DFT results

compound  case  method  remark  bond dissociation energy at 0 K [eV]
the gas-phase dissociation HfF3(OH) → HfF3 + OH  -  CCSD(T)//ωB97X-D3(BJ)  not checked against measurements  5.82
gas-phase dissociation PhNMe2 → C7H8N (SMILES C[N]c1ccccc1) + CH3  parent molecule: N,N-dimethylaniline  PBE0-D3(BJ)//ωB97X-D3(BJ)  not checked against measurements  2.90
gas-phase dissociation Hf(MeCp)2Me(OMe) → Hf(MeCp)2Me + OCH3  -  ωB97M-V//ωB97X-D3(BJ)  not checked against measurements  4.62
gas-phase dissociation Rh(acac)(C2H4)2 → Rh(acac)(C2H4) + C2H4  acac: acetylacetonato  r²SCAN-D4//ωB97X-D3(BJ)  not checked against measurements  1.93
gas-phase dissociation Zn(OH)(iPr-amd) → Zn(iPr-amd) + OH  iPr-amd: N,N'-diisopropylacetamidinato  r²SCAN-D4//ωB97X-D3(BJ)  not checked against measurements  4.15
RuF2(OH) → RuF(OH) + F (gas phase)  -  CCSD(T)//ωB97X-D3(BJ)  not checked against measurements  3.48
the gas-phase dissociation GeCl(OH)2 → Ge(OH)2 + Cl  -  CCSD(T)//ωB97X-D3(BJ)  not checked against measurements  1.78
gas-phase dissociation Sn(acac)2 → Sn(acac) + acac  acac: acetylacetonato  r²SCAN-D4//ωB97X-D3(BJ)  not checked against measurements  3.55
CrO2Br → CrO2 + Br (gas phase)  -  ωB97M-V//ωB97X-D3(BJ)  not checked against measurements  2.76
the gas-phase dissociation TaCl5(PH3) → TaCl5 + PH3  -  r²SCAN-D4//ωB97X-D3(BJ)  not checked against measurements  0.59
gas-phase dissociation MoCp2Cl2 → MoCp2Cl + Cl  -  r²SCAN-D4//ωB97X-D3(BJ)  not checked against measurements  2.95
CFI3 → CFI2 + I (gas phase)  -  r²SCAN-D4//ωB97X-D3(BJ)  not checked against measurements  1.62